DFT results

SnPbSSe (R-3m), (10-10) surface plane, 4.8 Å film by MACE-MPA-0 (machine-learned potential) (remark: doubtful: a label or description may not fit the structure that was computed) -> specific surface energy 0.2 J/m²
Ga2CuInO4 (P-6m2), (11-20) surface plane, 4.5 Å film by PBEsol -> specific surface energy 1.2 J/m²
Rh2HfLa (P4/mmm), (110) surface plane, 4.6 Å film by HSEsol (remark: doubtful: it includes the strain energy of another functional's geometry) -> specific surface energy 1.2 J/m²
YNb2O6 (C2/m), (010) surface, 5.7 Å film by PBEsol -> specific surface energy 0.9 J/m²
Rb2LiRhBr6 (P-3m1), (11-20) surface, 7.3 Å film by r2SCAN -> specific surface energy 0.2 J/m²
Ru3PtGeSi3 (P4mm), (110) surface, 6.3 Å film by PBEsol -> specific surface energy 1.3 J/m²
PdNbTiHf (P4mm), (110) surface plane, 6.9 Å film by HSE06 (remark: doubtful: it includes the strain energy of another functional's geometry) -> specific surface energy 2.1 J/m²
ZnBeS2 (Cm), (11-20) surface plane, 3.6 Å film by r2SCAN -> specific surface energy 0.4 J/m²
Ag3IrY4 (P4/mmm), (110) surface plane, 7.4 Å film by PBEsol -> specific surface energy 1.1 J/m²
HfZrO4 (Pc), (010) surface, 15.1 Å film by MACE-MPA-0 (machine-learned potential) -> specific surface energy 1.5 J/m²
Sc3AgAl3Ge2 (P-62m), (10-10) surface, 11.7 Å film by PET-OMat-S (machine-learned potential) -> specific surface energy 1.1 J/m²
Pt5Co3 (P4/mmm), (110) surface plane, 5.7 Å film by PBEsol -> specific surface energy 2.6 J/m²
Ti2HfC2 (R-3m), (11-20) surface plane, 9.4 Å film by SOGGA (remark: doubtful: it includes the strain energy of another functional's geometry) -> specific surface energy 3.1 J/m²
tin disulfide (I-42d), (110) surface plane, 6.1 Å film by r2SCAN -> specific surface energy 0.4 J/m²
Ga2Mn2Sc2C (C2/m), (100) surface plane, 13.0 Å film by r2SCAN+rVV10 (remark: doubtful: it includes the strain energy of another functional's geometry) -> specific surface energy 1.7 J/m²
In2AuNi (P-3m1), (11-20) surface plane, 8.3 Å film by PBEsol -> specific surface energy 1.0 J/m²